First-principles data

Compound	Symmetry	System	Functional	Remark	Result	measured
CuHFCl	#160	cobalt atom occupying a copper lattice site, under -1% of biaxial strain in the (0001) plane (on the ordered crystal's own axes), 1 in 8	PBE+D3(BJ)	-	a 3.815 Å; unit-cell edge length c 16.08 Å; average distance from the dopant site to its 3 nearest neighbors 2.339 Å; lattice volume change on a per-atom basis -1.516 %	-
ordered Hf0.5Zr0.5O2 (110) surface	#88	5.4 Å film	DFT-PBE	-	ionization energy 5.31 eV	-
CuPdSn8	#21	-	DFT-r2SCAN	-	volume 24.1 Å³ per atom	-
Nb2AsP	Imm2	(010) surface, 5.1 Å film	DFT-PBE	-	density of states within about 0.2 eV of the Fermi energy 0.972 states/eV per atom	-
HfSn3Ge2Si2O16	#5	-	DFT-PBEsol	-	E_form -2.20 eV/atom	-
alpha-cristobalite-like CO2 (100) surface	#92	8.2 Å film	HSE06@PBE	-	theoretical min. direct gap 7.337 eV	-
YNbO4	#13	neutral yttrium vacancy defect, 24-atom cell	DFT-PBEsol	-	theoretical largest Eg near the Fermi energy 2.698 eV; theoretical ε(lowest unoccupied) − ε(highest occupied) 0.056 eV	undoped YNbO4 (C2/c): band gap 4.1 eV
Pb3Sn2SSe4	R3m	(11-20) surface, 6.4 Å film	DFT-PBEsol	-	ionization energy 4.34 eV	-
ScGaAl2O6	R3	neutral Sc vacancy, 40-atom cell, from the pure elements	SevenNet-0 (machine-learned potential)	-	defect formation energy 12.34 eV	-
ordered In0.6Ga0.2Al0.2Sb (11-20) surface	#160	6.8 Å film	DFT-PBE	-	ionization energy 4.68 eV	-
NbSbO5	#36	-	DFT-PBEsol	-	electron band mass 1.49 mₑ	-
cubic diamond (C)	-	(111)-oriented surface, 4.1 Å film, hydrogen-capped	DFT-HSE06	-	theoretical band gap 3.84 eV	bulk C (diamond, Fd-3m): band gap 5.5 eV (bulk)
ordered In0.5Ga0.5S	#160	lead atom occupying an indium lattice site, 1 in 7	PET-MAD-S 1.6 (machine-learned potential)	doubtful: it includes the strain energy of another functional's geometry	energy of substitution 1.61 eV	-
LuYO3	#156	scandium atom occupying a lutetium lattice site, 1 in 6	DFT-PBEsol	-	a 3.572 Å; unit-cell edge length c 5.716 Å; average distance from the dopant site to its 4 nearest neighbors 2.046 Å; lattice volume change on a per-atom basis -0.628 %	-
KNi2Se2	#139	neutral potassium vacancy defect, 25-atom cell	DFT-PBEsol	-	average nearest-neighbor outward relaxation at the defect site -0.015 Å; maximum host-atom displacement Δr_max 0.097 Å	-
ordered SrCaSi0.5Ge0.5 (100) surface	#31	4.9 Å film	PET-MAD-S 1.6 (machine-learned potential)	-	specific surface energy 0.59 J m⁻²	-
TiSiC2	P3m1	(11-20) surface, 4.9 Å film	DFT-PBEsol	-	average nearest-neighbor distance ⟨dNN⟩ 1.868 Å; slab thickness between the outermost nuclei 3.472 Å; shortest interatomic distance 1.796 Å	-
Sc4O3Se2S	#5	-	DFT-PBE	-	electron band mass 1.71 mₑ	-
Ag	-	(111) film, about 12 Å thick, with Al for the outermost Ag	PW91	-	E_vac − EF 4.02 eV	-
hcp Au	P63/mmc	(0001) surface, 7.3 Å film	DFT (LDA)	doubtful	density of states within about 0.2 eV of the Fermi energy 0.285 states/eV per atom	-
arsenopyrite (FeAsS)	-	(010)-oriented surface, 11.2 Å film	DFT-PBEsol	doubtful	CBM depth below vacuum 4.75 eV	-
TiNbN2 (001) surface	#141	10.7 Å film	optB88-vdW	-	E_vac − EF 3.43 eV	-
Si3C2Ge	I-4m2	P substituting for C, 1 in 10	DFT (LDA)	-	density of states within about 0.4 eV of the Fermi energy 0.194 states/eV per atom	-
rock-salt MgS	Fm-3m	(001) surface, 7.8 Å film	DFT (LDA)	-	CBM depth below vacuum 3.40 eV	-
Sb2S3	-	sheet	DFT-PBE	-	ionization energy 5.48 eV	-
ZrOS (001) surface	#198	11.4 Å film	RPBE	-	theoretical min. direct gap 1.901 eV	-
Ba2TaZrO6	#123	neutral oxygen vacancy defect (next to 2 Zr), 30-atom cell, from the pure elements	MACE-MPA-0 (machine-learned potential)	-	defect formation energy 6.56 eV	-
LiAlO2	P41212	(001) surface, 7.8 Å film	HSE06@PBE	-	ionization energy 7.63 eV	-
FePtPdNi	Pmmm	Co substituting for Pt, 25% Co	DFT-PBEsol	-	density of states within about 0.4 eV of the Fermi energy 0.872 states/eV per atom; spin polarization around the Fermi energy -50.52 %; total magnetic moment per cell 19.53 μ_B; maximum spin magnetic moment on a single atom 3.059 μ_B	-
Sr6Ca5La3	#6	-	WC	-	volume 42.4 Å³ per atom	-
ordered Sb2S1.5Te1.5	-	sheet	r2SCAN+D3(BJ)	-	ionization energy 5.44 eV	-
ordered W0.5Mo0.5Si2 (110) surface	#67	3.9 Å film	WC	-	density of states within about 0.2 eV of the Fermi energy 0.518 states/eV per atom	-